Calculated properties

With DFT (PBEsol), we obtain for HfZr2NbO8 in Pmm2, #25 (ε_biax = +1% in the (001) plane) a ΔE vs. the undeformed cell of 3.719 meV/atom and a mean in-plane stress σ∥ (positive = tensile) of 5.773 GPa.
Calculations on TlSe-type In0.5Ga0.5Se (ε_biax = -1.5% in the (100) plane) with rVV10 yield a ΔE vs. the undeformed cell of 2.588 meV/atom and a mean in-plane stress σ∥ (positive = tensile) of -1.024 GPa.
With SevenNet-0 (machine-learned potential), we obtain for ordered Hf0.25Zr0.75O2 in P-4m2, #115 (ε_biax = -1.5% in the (001) plane) a ΔE vs. the undeformed cell of 8.341 meV/atom and a mean in-plane stress σ∥ (positive = tensile) of -7.730 GPa.
With PET-MAD-S 1.6 (machine-learned potential), we obtain for Hf2ZrTiN4 in Cm (+3% biaxial strain in the (001) plane) a ΔE vs. the undeformed cell of 27.36 meV/atom and a mean in-plane stress σ∥ (positive = tensile) of 12.37 GPa.
With PET-OMAD-S (machine-learned potential), we obtain for lonsdaleite germanium (uniaxially strained by -2.25% along [11-20], zero transverse strain) a ΔE vs. the undeformed cell of 4.837 meV/atom and a uniaxial tensile stress (negative in compression) of -3.067 GPa.
Calculations on KInP2S7 in C2, #5 (ε_biax = -1.5% in the (010) plane) with DFT (PBEsol) yield a ΔE vs. the undeformed cell of 1.753 meV/atom and a mean in-plane stress σ∥ (positive = tensile) of -0.698 GPa.
With SevenNet-l3i5 (machine-learned potential), we obtain for NiAuSn8 in C222, #21 (ε_biax = -2% in the (001) plane) a ΔE vs. the undeformed cell of 3.609 meV/atom and a mean in-plane stress σ∥ (positive = tensile) of -1.204 GPa.
With Tersoff (force field), we obtain for silica in P6_222, #180 (ε_biax = -0.8% in the (10-10) plane) a ΔE vs. the undeformed cell of 0.864 meV/atom and a mean in-plane stress σ∥ (positive = tensile) of -1.210 GPa.
Calculations on WSSe in P-3m1, #164 (+0.75% uniaxial strain parallel to [11-20]) with PBE+D3(BJ) yield a ΔE vs. the undeformed cell of 0.697 meV/atom and a uniaxial tensile stress (negative in compression) of 1.619 GPa.
With MACE-MPA-0 (machine-learned potential), we obtain for Y2Sc2InN5 in I4mm, #107 (ε_biax = +1% in the (001) plane) a ΔE vs. the undeformed cell of 2.716 meV/atom and a mean in-plane stress σ∥ (positive = tensile) of 3.225 GPa.
Calculations on NbWO4 in Cmmm (+0.8% uniaxial strain along [010]) with PET-OMAD-S (machine-learned potential) yield a ΔE vs. the undeformed cell of 1.215 meV/atom and a uniaxial tensile stress (negative in compression) of 4.253 GPa.
With DFT (r2SCAN), we obtain for ordered Mg0.875Zn0.125O in P2/m, #10 (+3.6% shear deformation between [100] and [010]) a ΔE vs. the undeformed cell of 5.027 meV/atom and a shear stress of 4.804 GPa.
Calculations on nonacobalt octasulfide in Fm-3m, #225 (-1% uniaxial strain parallel to [001]) with PET-OMat-S (machine-learned potential) yield a ΔE vs. the undeformed cell of 0.586 meV/atom and a uniaxial tensile stress (negative in compression) of -1.357 GPa.
Calculations on Li3LaBi2 in P-3m1, #164 (ε_biax = -1% in the (0001) plane) with RPBE yield a ΔE vs. the undeformed cell of 1.274 meV/atom and a mean in-plane stress σ∥ (positive = tensile) of -0.819 GPa.
With SevenNet-l3i5+D3(BJ) (machine-learned potential), we obtain for ordered SnS1.5Se0.5 in Pmc2_1, #26 (+2.4% uniaxial strain parallel to [010]) a ΔE vs. the undeformed cell of 3.625 meV/atom and a uniaxial tensile stress (negative in compression) of 1.984 GPa.
With DFT (PBEsol), we obtain for Mg3Zn2S5 in Immm (-3% uniaxial strain along [010]) a ΔE vs. the undeformed cell of 7.143 meV/atom and a uniaxial tensile stress (negative in compression) of -4.671 GPa.
Calculations on SrCaRu2O6 in I-42m, #121 ((001) plane strained biaxially by -2.4%, remaining dimensions unchanged) with MACE-MPA-0 (machine-learned potential) yield a ΔE vs. the undeformed cell of 15.31 meV/atom and a mean in-plane stress σ∥ (positive = tensile) of -8.922 GPa.
Calculations on a 2D slab of platinum disulfide (biaxial in-plane strain ε = +1%) with DFT (PBE) yield a ΔE vs. the undeformed cell of 2.156 meV/atom and an average in-plane stress (tensile positive) of 1.067 N/m.
With MACE-MPA-0 (machine-learned potential), we obtain for Rh3Si2 in P-3m1, #164 (ε_biax = +3% in the (10-10) plane) a ΔE vs. the undeformed cell of 21.60 meV/atom and a mean in-plane stress σ∥ (positive = tensile) of 7.744 GPa.
With DFT-LDA, we obtain for LiHgP in F-43m (+2% biaxial strain in the (111) plane) a ΔE vs. the undeformed cell of 5.767 meV/atom and a mean in-plane stress σ∥ (positive = tensile) of 2.533 GPa.
With CHGNet 0.3.0+D3(BJ) (machine-learned potential), we obtain for wurtzite AlN in P63mc (+1.6% biaxial strain in the (10-10) plane, other dimensions held) a ΔE vs. the undeformed cell of 6.923 meV/atom and a mean in-plane stress σ∥ (positive = tensile) of 6.891 GPa.
Calculations on KLaCd2O4 in P4/mmm (+1% uniaxial strain along [100], other dimensions held) with SevenNet-0 (machine-learned potential) yield a ΔE vs. the undeformed cell of 0.755 meV/atom and a uniaxial tensile stress (negative in compression) of 1.432 GPa.
Calculations on SnSi2O6 in C2 (-2.25% biaxial strain in the (001) plane) with CHGNet 0.3.0 (machine-learned potential) yield a ΔE vs. the undeformed cell of 1.411 meV/atom and a mean in-plane stress σ∥ (positive = tensile) of -0.788 GPa.
With DFT (PBEsol), we obtain for tellurium trioxide in R-3c, #167 (+3.38% shear deformation between [0001] and [11-20]) a ΔE vs. the undeformed cell of 6.842 meV/atom and a shear stress of 5.531 GPa.